Computed values

Sc2MnRh3 (Cmmm), (010) surface, 19.7 Å thick layer by DFT-PBEsol -> mean distance to the nearest neighbour 2.641 Å, distance between the film's outermost nuclei 17.57 Å, shortest distance between two atoms 2.531 Å
ordered W0.5Mo0.5S0.5Te1.5 (Pm) by r2SCAN+rVV10 -> density of states within about 0.4 eV of the Fermi level 0.280 states/eV per atom
ordered Sn0.25Si0.75 (P3m1), neutral Si vacancy (site 4 of 9), supercell of 36 atoms, under silicon-rich conditions by PET-MAD-S 1.6 (machine-learned potential) -> formation energy 3.73 eV
Ta3W2Mo (P3m1), (11-20) surface, 9.1 Å thick layer by r2SCAN+SOC -> work function 4.79 eV
Y3NiGa3Sn2 (P-62m), (10-10) surface, 6.2 Å thick layer by SevenNet-0 (machine-learned potential) -> surface energy 0.85 J/m²
CaYPd4Ga2 (P-6m2) by vdW-DF3-opt1 -> density of states within about 0.4 eV of the Fermi level 0.481 states/eV per atom
Pd3AuBi2Sb6 (R-3), Pb substituting for Bi, 1 in 8 by LDA (VWN) -> density of states within about 0.4 eV of the Fermi level 0.431 states/eV per atom
Al2SeSTe (Cc) by DFT (r2SCAN) -> shear modulus (Hill average) 21.19 GPa, Young's modulus (Hill average) 51.22 GPa, energy of mixing from Al2Se2Te and Al2S2Te in the I41md structure 1.235 meV/atom, Poisson's ratio (Hill average) 0.208, longitudinal speed of sound in a polycrystal 4.016 km/s, transverse speed of sound in a polycrystal 2.437 km/s
ordered Sn0.4375Ge0.125Si0.4375 (P2) by DFT (r2SCAN) -> density of states within about 0.4 eV of the Fermi level 0.035 states/eV per atom
FePt4Pd (P4/mmm), (110) surface, 7.7 Å thick layer by hybrid DFT (HSE06) -> density of states within about 0.2 eV of the Fermi level 0.393 states/eV per atom, spin polarisation near the Fermi level -17.96 %, largest spin moment on one atom 3.737 μB
Cs6Na3Ir3O2Cl16 (P-1), dopants far apart by PET-OMat-S (machine-learned potential) -> interaction energy of the pair (negative for attraction) -0.036 eV
ScNiNO (Pmmm), neutral Sc vacancy, 32-atom supercell by PBEsol+DMFT -> largest lasting moment of a d shell in the paramagnet 1.663 μB, largest instantaneous moment of a d shell 1.795 μB
sulvanite-type copper vanadium selenide, Zn substituting for Cu, 1 of 12 replaced by DFT (r2SCAN) -> theoretical widest gap near the Fermi level 0.321 eV, theoretical gap between filled and empty levels 0.085 eV
Pd4AuSn (C2/m), (100) surface, 4.2 Å film by r2SCAN+SOC (remark: doubtful: it includes the strain energy of another functional's geometry) -> surface energy 1.55 J/m²
Pt3Sn2 (Pnma), (001) surface, 8.8 Å thick layer by DFT (r2SCAN) (remark: doubtful) -> density of states within about 0.2 eV of the Fermi level 0.559 states/eV per atom
ordered Cd0.75Zn0.25S0.75Se0.25 (Cm), (010) surface, 4.1 Å thick layer by hybrid DFT (HSE06) -> theoretical band gap 3.41 eV